DFT results

[Zn(C2H4NO2)2(H2O)2] (solvent: water), octahedral, singlet, ligand bound by 2 amine N and 2 carboxyl O; ligand, in any protonation state: glycinate
functional: B3LYP-D4/C-PCM with no outer waters
bond length from Zn to the ligand's amine N: 2.113 Å
bond length from Zn to the ligand's carboxyl O: 2.122 Å
bond length from Zn to water: 2.236 Å